First-principles data

vdW-DF-C09 gives potassium hexafluoroosmate(V) in No. 166 a magnetization M of 0.38 Bohr magnetons per atom. PET-OMat-S+D3(BJ) (machine-learned potential) gives Zn₂Cl₃Br in No. 25 a heat of formation of -1.30 eV atom⁻¹. N12 predicts that MgCdZn₂O₄ in No. 160 (remark: doubtful) has an average ε_∞ of 4.634 and a directionally averaged long-wavelength refractive index of 2.153. DFT (PBEsol) predicts that Ge3Se4O2 in P1 has a heat of formation of -0.59 eV atom⁻¹. r2SCAN meta-GGA predicts that Ni₆Zn₂N in No. 225 has a theoretical E_g of 0.00 eV. r2SCAN meta-GGA predicts that AlGa₃N₂AsSb in No. 25 has a mean interatomic distance between gallium and its 2 nearest neighbouring atoms of 2.062 Å. optB86b-vdW predicts that Cu₂SnTe₃ in No. 44 (pressurized to 4.5 GPa) has an electronic density of states near the Fermi level (within about 0.2 eV) of 0.106 states/eV per atom. HSE06 hybrid DFT gives Ba₃As₂O₈ in No. 166 a theoretical E_g of 6.28 eV. vdW-DF3-opt1 predicts that AgZnAlS₃ in No. 8 has an electron band mass of 0.19 m₀. DFT (PBEsol) predicts that ScCu₂Al in No. 225 (remark: without LO-TO splitting) has a maximum zone-center phonon frequency (no LO-TO splitting) of 288 cm-1. optB86b-vdW gives Cu₂HgPbS₄ in No. 121 an electronic density of states near the Fermi level (within about 0.2 eV) of 0.336 states/eV per atom. PET-MAD-S 1.6 (machine-learned potential) predicts that Sr₂AuN in No. 166 has an elastic stiffness coefficient c11 of 69.50 GPa, an elastic stiffness coefficient c12 of 31.55 GPa, an elastic stiffness coefficient c13 of 29.04 GPa, an elastic stiffness coefficient c33 of 84.23 GPa and an elastic stiffness coefficient c44 of 16.67 GPa. HSE06 hybrid DFT predicts that SnMoGe₂ in No. 26 has a volume per atom of 20.1 Å³/atom. mBEEF gives Sr₃CaO₄ in No. 221 (uniaxial [001] strain of +1%) a strain energy per atom of 0.354 meV/atom and a uniaxial stress σ (positive in tension) of 1.527 GPa. HSE06 hybrid DFT predicts that CsNaLiP in No. 160 (fixed CsNaLiAs cell) has an average nearest-neighbor distance of 2.957 Å and a P-site bond length averaged over the 6 nearest neighbours of 2.815 Å. r2SCAN meta-GGA predicts that BaRhAl₂ in No. 166 has a calculated density of 4.947 g/cm3, an average nearest-neighbor distance of 2.781 Å, a lattice constant a of 4.319 Å, a unit-cell parameter c of 18.34 Å and a Rh-site bond length averaged over the 6 nearest neighbours of 2.536 Å.